Calculated properties

formula; system; theory; conduction band minimum below the vacuum level [eV]
stannic sulfide; sheet, bilayer, parallel stacking, S above subsurface S; LDA; 5.42
gallium monoselenide; sheet; r2SCAN; 3.62